## Pd2SeTe, sheet
GGA-PBEsol results
average nearest-neighbor distance: 2.509 Å
separation of the outermost nuclei along the surface normal: 3.627 Å
length of lattice vector a: 4.010 Å
mean Pd-site bond distance (CN = 7): 2.663 Å

## MgZr2N3Br [P4/mmm]
GGA-PBEsol results
C33: 260.3 GPa
C44: 26.94 GPa
isotropic Poisson ratio (VRH): 0.298

## alpha-yttrium trialuminide, -3.6% (0001) biaxial strain, out-of-plane dimension fixed
r²SCAN results
remark: without LO-TO splitting
highest optical phonon frequency at Γ: 348 cm^-1

## CaC2-type lanthanum carbide, +0.8% axial strain in the [001] direction
GGA-PBE results
calculated energy band gap: 0.0 eV
observed: unstrained LaC2 (tI6 (CaC2 type), I4/mmm): band gap 0 eV (a metal, no gap)

## orthorhombic Be7Nb3Ni4 [Cmcm, orthorhombic]
GGA-PBE results
mean atomic volume: 11 Å³ per atom

## CaSe2SnTe, sheet, constrained to the PbSnSe2Te lattice
optB86b-vdW results
density of electronic states g(E) within roughly 0.2 eV on either side of the Fermi level: 0.869 states/eV per atom

## hcp rhenium [P63/mmc, hexagonal]
GGA-PBE results
remark: without LO-TO splitting
highest optical phonon frequency at Γ: 111 cm^-1

## orthorhombic MoTaW2 [Pmmm, orthorhombic]
SCAN results
density of electronic states g(E) within roughly 0.2 eV on either side of the Fermi level: 0.388 states/eV per atom
Fermi-surface average of vF: 8.050 10⁵ m/s

## cubic MoO2 (molybdenum(IV) oxide) [Fd-3m, cubic]
r²SCAN+D3(BJ) results
ΔEf: -1.7 eV atom⁻¹
observed: MoO2 (P21/c): formation enthalpy -588.9 kJ/mol, or -2.035 eV/atom (298 K)

## trigonal AlGaP2 [P3m1, trigonal]
LDA results
static εr: 11

## NaLaZr2O6 [Pmma], Pmma order with 67% unlike pairs
r²SCAN results
mean atomic volume: 14 Å³ per atom

## Cu3In2GaSe6 [P-4m2], +0.5% biaxial strain in the (001) plane
GGA-PBEsol results
elastic strain energy: 0.226 meV per atom
⟨σ∥⟩ (tension positive): 0.347 GPa

## face-centered cubic iridium
GGA-PBE results
incompressibility: 349 GPa
observed: bulk modulus 358 GPa (298 K)

## tetragonal NiRhRu [I4mm, tetragonal]
GGA-PBEsol results
basal-plane ρλ: 4.488 10⁻¹⁶ Ω m²
ρλ product along [001]: 6.307 10⁻¹⁶ Ω m²

## trigonal Cd5PbSe6 [P-3m1, trigonal]
PET-OMAD-S (machine-learned potential) results
incompressibility: 62 GPa

## monoclinic Ga3InP4 [Cm, monoclinic], (100) in-plane biaxial strain of +2.4%
LDA results
hole conductivity effective mass (directional harmonic mean): 0.208 mₑ